First-principles data

Pd7Be (space group R3) by DFT-r2SCAN -> calculated density 10.86 g/cm3, cohesive energy per atom 4.16 eV atom⁻¹, D(EF) 1.192 per eV per atom
BaPo2 (space group P42/mnm) by rev-vdW-DF2 -> calculated density 6.11 g/cm3, D(EF) 1.189 per eV per atom
lead(II) formate (Pb(HCO2)2) (space group P21/c) by DFT-r2SCAN -> calculated density 4.26 g/cm3, energy relative to the most stable decomposition products 148 meV atom⁻¹, cohesive energy per atom 4.82 eV atom⁻¹
cesium cyanide (CsCN) (space group Pmmn) by DFT-r2SCAN -> calculated density 2.80 g/cm3, energy relative to the most stable decomposition products 99 meV atom⁻¹, cohesive energy per atom 4.73 eV atom⁻¹ [lab value: CsCN (Pm-3m): density = 3.34 g/cm³]
kyawthuite (bismuth antimonate) by DFT-r2SCAN -> calculated density 8.31 g/cm3, energy relative to the most stable decomposition products -73 meV atom⁻¹, cohesive energy per atom 4.21 eV atom⁻¹
CuBr2Cl5 (space group P2/c) by r2SCAN+rVV10 -> calculated density 3.24 g/cm3, energy relative to the most stable decomposition products 78 meV atom⁻¹, cohesive energy per atom 2.02 eV atom⁻¹
CaIrSi3 (space group I4mm) by DFT-r2SCAN -> calculated density 6.08 g/cm3, energy relative to the most stable decomposition products -3 meV atom⁻¹, cohesive energy per atom 5.30 eV atom⁻¹, D(EF) 0.36 per eV per atom
Na5TiN3 (space group P-62m) by DFT-r2SCAN -> calculated density 2.35 g/cm3, energy relative to the most stable decomposition products 377 meV atom⁻¹, cohesive energy per atom 2.86 eV atom⁻¹, D(EF) 0.27 per eV per atom